A neutral P vacancy (site 2 of 4) in In2Ga3P4As (Imm2) (30-atom cell, from the pure elements) was studied in DFT-LDA (remark: doubtful: it includes the strain energy of another functional's geometry), where its formation energy equals 2.46 eV. Al_Pd (q = 0) in Ca3Pd4Al4 (I-42m, #121) (33-site supercell, all Δμ = 0 relative to the elemental phases) was studied in r2SCAN+rVV10 (remark: doubtful: it includes the strain energy of another functional's geometry), where its formation energy equals 1.34 eV.